## C$_{13}$H$_{12}$Cl$_{2}$N$_{4}$OS [P$\bar{1}$]
r2SCAN+rVV10 results
distance to the convex hull: 348 meV atom⁻¹
atomisation energy per atom: 4.78 eV per atom
theoretical density: 1.66 g/cc

## BaRhPdSb$_{2}$ [P4/nmm]
DFT (r2SCAN) results
heat of formation: -0.84 eV per atom

## Ni$_{8}$Pt$_{2}$Sn [C2/m]
DFT (r2SCAN) results
average Bader charge of Ni: 0.07 e
average Bader charge of Pt: -0.55 e
average Bader charge of Sn: 0.55 e

## Ca2ScTcO6 [P21/c]
DFT (r2SCAN) results
plasma energy ħω_p: 0.37 eV
square root of the mean-square Fermi velocity: 0.69 ×10⁵ m/s
ρ$_{0λ}$ product: 278 ×10⁻¹⁶ Ω m²
smallest principal plasma frequency: 0.30 eV
largest principal plasma frequency: 0.41 eV
ρ × λ (best axis): 230 ×10⁻¹⁶ Ω m²

## MgNbVO6 [P42nm]
DFT (r2SCAN) results
m$_{n}$* parallel to the (001) plane: 4.0 m₀
electron effective mass along c: 1.6 m₀

## Nb$_{2}$Cr$_{2}$C$_{3}$ [C2/m]
DFT (r2SCAN) results
main component V$_{zz}$ of the EFG tensor at Nb: 6.00 ×10²¹ V/m²
Nb quadrupolar asymmetry parameter η$_{Q}$: 0.21
Nb quadrupolar coupling constant C$_{Q}$ (absolute value): 46.4 MHz
highest-frequency Nb NQR line: 7.71 MHz
main component V$_{zz}$ of the EFG tensor at Cr: -3.90 ×10²¹ V/m²
Cr quadrupolar asymmetry parameter η$_{Q}$: 0.28

## Ac2MgMnS5 [Cmc21]
DFT (r2SCAN) results
heat of formation: -2.03 eV per atom

## ScCo$_{4}$Zn [F$\bar{4}$3m]
DFT (r2SCAN) results
main component V$_{zz}$ of the EFG tensor at Sc: 0.00 ×10²¹ V/m²
main component V$_{zz}$ of the EFG tensor at Co: -3.90 ×10²¹ V/m²
Co quadrupolar asymmetry parameter η$_{Q}$: 0.00
Co quadrupolar coupling constant C$_{Q}$ (absolute value): 39.6 MHz
highest-frequency Co NQR line: 8.50 MHz
main component V$_{zz}$ of the EFG tensor at Zn: 0.00 ×10²¹ V/m²

## Ta$_{2}$Rh$_{2}$InSb [I$\bar{4}$2d]
DFT (r2SCAN) results
NN Rh–Sb separation: 2.63 angstrom
NN Ta–Rh separation: 2.66 angstrom
NN Rh–In separation: 2.70 angstrom

## Ba$_{3}$CaTe$_{4}$ [P2/c]
r2SCAN+rVV10 results
E(VB) − E(VB−1): 0.00 eV

## Cu6TiNbTe8 [P-4m2]
r2SCAN+rVV10 results
unscreened Drude plasma energy: 1.69 eV
lowest plasmon energy: 15.76 eV
absorptance averaged over the solar spectrum in the opaque limit: 66 %
visible light transmittance of a 10 nm film: 30 %
width of the hyperbolic frequency range: 0.00 eV
mean imaginary part of the interband dielectric function from 800 to 2500 nm: 1.3

## Mn$_{2}$AgAu$_{6}$ [C2/m]
DFT (r2SCAN) results
manganese 3d density of states at the Fermi energy per eV per manganese atom: 0.29
silver 4d density of states at the Fermi energy per eV per silver atom: 0.048
gold 5d density of states at the Fermi energy per eV per gold atom: 0.067